DFT results

Formula  Space group  Method  Calculated band gap [eV]
zirconium aluminum carbide (Zr₅Al₂C₃)  R3̄m  r2SCAN  0.00
Mg₂ZnTe₃O₁₂  P3̄1m  HSE06  3.41